First-principles data

At the rev-vdW-DF2 level, SiI(ads) on Mo(321) shows a minimum bond length from adsorbed-species silicon to surface molybdenum of 2.46 angstrom and a Si–I bond length in the adsorbate of 2.48 angstrom.
According to HSE, O-site F in amorphous In-Ga mixed oxide ([In]:[Ga] = 1:2) (at an O site originally bonded to Ga at 1.88 Å, Ga at 1.94 Å, Ga at 2.03 Å, Ga at 2.07 Å, Fermi level at the conduction band minimum, against ½F2 and ½O2) (remark: a learned potential made the glass; not checked against measurements; one site in one model; includes a lasting rearrangement of the glass) has an E_f (q = -1) of 0.81 eV.
At the r2SCAN-D4//ωB97X-D3(BJ) level, the reaction of Zn(C2H5)2 with N2H4 to form Zn(NH2NH)(C2H5) and C2H6 in the gas phase (remark: the same calculation in ωB97M-V missed its lab check on activation energies) shows a ΔH‡(298 K) relative to separated reactants on the singlet surface of 77.0 kJ/mol.
According to B3LYP-D4/C-PCM with no outer waters, [Sb(NH2OH)(OH)3](aq) (seesaw, singlet, ligand bound by 1 amine N, protonated at O on N; ligand, in any protonation state: hydroxylamine) has a largest harmonic wavenumber of 3777 cm⁻¹.
At the PBE0-D3(BJ)//ωB97X-D3(BJ) level, the gas-phase dissociative electron attachment e⁻ + SeCl(OiPr) → Se(OiPr) + Cl⁻ (remark: not checked against measurements) shows a minimum energy thermochemically required for the reaction at 0 K of -0.85 eV.
According to r2SCAN+rVV10 on rescaled PBEsol geometries, the (310) surface of W in Im-3m (unreconstructed, vicinal to (110)) (remark: not checked against measurements) has a specific surface energy of 4.43 J/m^2. As measured, W (Im-3m) has a mean surface energy of 2.9 J/m² (crystal-vapour).
At the DD-RSH-CAM level, an yttrium dopant on a silicon site (Y_Si) in ordered Ge0.25Si0.75 in P-4m2 (an ordered alloy, on the 2g site with 2 Si + 2 Ge neighbours at a mean 2.38 Å) (remark: a charge may not be stable; this method missed its lab check) shows an ε(0/1+) − E_v of 0.22 eV, an E_c − ε(0/1+) of 0.67 eV, an ε(1-/0) − E_v of 0.26 eV and an E_c − ε(1-/0) of 0.64 eV.
At the transition-state theory on rev-vdW-DF2//r2SCAN+rVV10 level, 1-octanethiol adsorbed on a-Al2O3 slab with 7.2 surface OH per nm² (2.22 nm² cell) (remark: not checked against measurements; one patch of a glass that a learned potential made; the slab has a lower form) shows an activation energy of non-dissociative desorption at 250 °C (Arrhenius) of 1.05 eV, a log10 of the molecular desorption rate constant in s⁻¹ at 150 °C of 6.9, a log10 of the molecular desorption rate constant in s⁻¹ at 250 °C of 9.4, a log10 of the molecular desorption rate constant in s⁻¹ at 350 °C of 11.0 and a log10 of the molecular desorption rate constant in s⁻¹ at 450 °C of 12.1.
At the PBE0-D3(BJ)//ωB97X-D3(BJ) level, dissociative electron ionisation of an isolated GeCl3(OAc) molecule into GeCl2(OAc)⁺, atomic chlorine and 2 outgoing electrons (remark: not checked against measurements) shows a minimum energy thermochemically required for the reaction at 0 K of 10.89 eV.
At the r2SCAN+rVV10 level, 4-layer MoS2 with AbA BcB AbA BaB stacking (sites lettered from the bottom, anions in capitals) shows a lattice parameter fixed to that of the isolated monolayer of 3.171 angstrom.
At the transition-state theory on r2SCAN+rVV10 level, the reaction C4H9O2* + H2O → C4H10O2 + OH* at a full inhibitor layer of butanal (bound by butanal + H* → C4H9O*; 3.0 per nm²) on hydroxylated monoclinic ZrO2 (-111) surface with a bridging OH density of 4.5 nm⁻² (1.33 nm² cell, gas at 10 Pa) (remark: this method missed its lab check on layers' densities and losses) shows an Arrhenius activation energy for product desorption into the gas phase at 250 °C of 1.47 eV, a log10 of the prefactor of desorption of the gaseous product in s⁻¹ at 250 °C of 18.8 and a log10 of the rate coefficient for desorption of the gaseous product in s⁻¹ at 250 °C of 4.7.
According to scalar-relativistic r2SCAN, an isolated pair of neutral Ta and Re atoms (lowest electronic state found, spin-unrestricted) has a number of unpaired electrons (n_α − n_β) at r = 0.45 Å of 0.00, a number of unpaired electrons (n_α − n_β) at r = 0.5 Å of 2, a number of unpaired electrons (n_α − n_β) at r = 0.6 Å of 2, a number of unpaired electrons (n_α − n_β) at r = 0.7 Å of 2, a number of unpaired electrons (n_α − n_β) at r = 1.6 Å of 0.00 and a number of unpaired electrons (n_α − n_β) at r = 1.8 Å of 0.00.
According to transition-state theory on optB88-vdW//r2SCAN+rVV10, the reaction O-H* + MoCl5 → O-MoCl4* + HCl at a full inhibitor layer of 2,2,6,6-tetramethyl-3,5-heptanedione (enol) (bound by Hthd + OH* → C11H19O2* + H2O; 1.4 per nm²), less one molecule per cell, on a-SiO2 slab with 4.1 surface OH per nm² (1.45 nm² cell, gas at 10 Pa) (remark: not checked against measurements; from a constrained structure, not a true saddle; one patch of a glass that a learned potential made; the products lie above the transition state; the slab has a lower form; with estimated vibrations) has an activation energy for reaction out of the adsorbed state from the Arrhenius equation at 400 °C of 0.47 eV, a log10 of the surface reaction rate constant relative to the adsorbed state, k in s⁻¹, T = 400 °C of 9.7 and a log10 of the reactive uptake coefficient at 400 °C of 0.0.
At the rev-vdW-DF2 on r2SCAN+rVV10 geometries level, one W atom on free-standing monolayer 1H-MoSe2 with O in place of one Se of the upper face (remark: the same calculation in r2SCAN+rVV10 missed its lab check; a lower state that displaces an atom of the sheet isn't counted) shows an E_b at the lowest-energy site, relative to the free atom (positive = bound) of 4.65 eV and an energy at the global minimum site vs. adatom on the pristine sheet of -2.91 eV.
According to PBEsol on r2SCAN geometries, a-SiO2 with one OH per six Si and one extra La atom (mean over cells' lowest sites) (remark: not checked against measurements; the glass is a bond-switching model) has an ε(1+/3+) − E_v of 1.39 eV and an ε(0/1+) − E_v of 5.14 eV.
According to rev-vdW-DF2, the reaction 23 Mo(s) + Mo(N(CH3)2)4(g) → 8 Mo2C(s) + 4 Mo2N(s) + 12 H2(g) (remark: this method missed its lab check, putting depositions too far uphill) has a ΔE_el for the reaction of -6.61 eV, a reaction free energy at 200 °C with each gas at 1 bar of -15.47 eV, a reaction free energy at 300 °C with each gas at 1 bar of -16.73 eV and a reaction free energy at 400 °C with each gas at 1 bar of -18.03 eV.
According to r2SCAN+rVV10, the band of the O-H stretch of hydrogen-bonded OH bonded to two Hf (the higher in wavenumber of 2 such; one mode per cell) at the reacting site after the step O-H* + WF6 → O-WF5* + HF on hydroxylated monoclinic HfO2(-111), with 2.3 terminal OH and 2.3 bridging OH per nm² (1.3 nm² cell) (remark: such values missed their lab check in r2SCAN+rVV10; the product may have lower forms; rough for a hydrogen-bonded group) has a fundamental frequency in the Morse oscillator model of 3349 cm⁻¹.
According to r²SCAN, a Zn atom (bonded to 4 O; 3.87 Å from the defect) at an O vacancy (charge +2; the missing O was bonded to 1 In and 3 Zn; nearest metals Zn at 2.0 Å, Zn at 2.2 Å, Zn at 2.5 Å, In at 2.6 Å and Zn at 3.4 Å) in amorphous In-Zn-O with In:Zn = 1:1 (remark: not checked against measurements; a learned potential made the glass; without the cell's charged background, about 0.2 eV higher per unit of positive charge; with the core hole its sign may differ) has an initial-state Zn 1s core-level binding energy shift relative to the Zn average in the defect-free film of 0.15 eV and an initial-state chemical shift of the Zn 1s XPS binding energy from the same atom's defect-free value of 0.09 eV.
According to PBEsol on r2SCAN+rVV10 geometries, anatase TiO2:Al,Ta (1 Al and 1 Ta at Ti sites, 8-formula-unit cell) (lowest arrangement found, stress-free, space group P-42m, the ideal anatase cell's axes a ≤ b) (remark: not checked against measurements) has an average Born effective charge of Ta along the a axis of 5.82 e, an average Z*_bb(Ta) of 5.82 e, an average c-axis Born charge of tantalum of 7.19 e, an average Born effective charge of O along the a axis of -3.03 e, an average Z*_bb(O) of -3.03 e and an average c-axis Born charge of oxygen of -2.69 e.
At the r²SCAN level, a free-standing 3.07 nm thick (111) film of CoSi2 in Fm-3m (30 atomic layers, both faces Si-terminated and cut 0.77 Å above the next Co layer, with 8.2 N atoms/nm² adsorbed in an ordered layer on the top face, 300 K, current along [10-1], by projection on atomic spheres) (remark: the adsorbed layer is unstable against desorbing as molecules) shows a G_layer/G_total (ballistic, layer 18 from the top, Si) of 1.0 %, a G_layer/G_total (ballistic, layer 19 from the top, Si) of 1.0 %, a G_layer/G_total (ballistic, layer 20 from the top, Co) of 7.5 %, a G_layer/G_total (ballistic, layer 21 from the top, Si) of 1.0 %, a G_layer/G_total (ballistic, layer 22 from the top, Si) of 0.9 % and a G_layer/G_total (ballistic, layer 23 from the top, Co) of 7.9 %.
According to r²SCAN, a nitrogen dopant on an oxygen site adjacent to hydrogen at an interstitial site (N_O–H_i) in InGaZnO4 in P2/m (Ga and Zn ordered in rows, charge 0, Cs symmetry, local vibrational mode: the 3rd highest of 3, a bend or wag of H across its bond to N) has a kinetic energy distribution (KED) fraction for the H atom in the defect of 0.95 and a kinetic energy distribution (KED) fraction for the N atom in the defect of 0.02.
At the r²SCAN level, interstitial O in a stack of amorphous HfO2 and amorphous SiO2 between TiN(001) electrodes with 1.7 more O per nm² (2.0 Å from the electrode's outer plane at interface 1 (with the amorphous HfO2), 8.6×10¹³ per cm²) (remark: one site in one model; the defect moves or rebonds away from this site; includes a wider rearrangement of the stack; only its sign was checked against measurements) shows a shift of the metal/oxide barrier for electrons (positive toward higher effective work function) of 0.38 eV.
According to RPBE//rev-vdW-DF2, cyclo[CH(SiI3)CHCHCHCH]_ads → Cp_ads + SiI3_ads on the Si-terminated (011) facet of RhSi (MnP prototype, cell axes b < a < c) (remark: a reactant or product has no intact minimum) has an E_TS − E_IS, with the adsorbed reactant as initial state of 1.05 eV and an E_TS − E(gas-phase reactant) of 0.99 eV.
According to LAK on r2SCAN geometries, an O atom (bonded to 1 In and 3 Ga; 3.04 Å from the defect) at an O vacancy (charge 0; the missing O was bonded to 1 In and 2 Ga; nearest metals Ga at 1.7 Å, Ga at 1.7 Å, In at 2.5 Å, In at 2.9 Å and Ga at 3.2 Å) in amorphous In-Ga-O with In:Ga = 1:1 (remark: such values missed their lab check; a learned potential made the glass) has a ¹⁷O quadrupole coupling constant (C_Q) of 3.67 MHz.